formula & space group & system & theory & result \\
\hline
lacunar spinel GaTa$_{4}$Se$_{8}$ & - & relaxed using the r2SCAN functional & r2SCAN with spin–orbit coupling & Sharvin conductance per unit area through the (001) plane 0.123 ×10¹⁵ S/m²; Sharvin conductance per unit area through the (110) plane 0.126 ×10¹⁵ S/m²; Sharvin conductance per unit area through the (111) plane 0.124 ×10¹⁵ S/m² \\
NbNiSi & Pnma & DFT-r2SCAN optimised structure, b$_{0}$ < a$_{0}$ < c$_{0}$ & r2SCAN with spin–orbit coupling & Sharvin conductance per unit area through the (111) plane 0.387 ×10¹⁵ S/m² \\